DFT results

When a gallium atom occupying an aluminum lattice site in rhombohedral Al2LaMgPt4 (space group #166) (1 of 8 replaced) is calculated with MACE-MPA-0 (machine-learned potential), the substitution energy is 0.59 eV.
When a hafnium atom occupying a lanthanum lattice site in tetragonal FeLaP2Ru (space group #119) (1 of 5 replaced) is calculated with PET-MAD-S 1.6 (machine-learned potential), the substitution energy is 2.78 eV.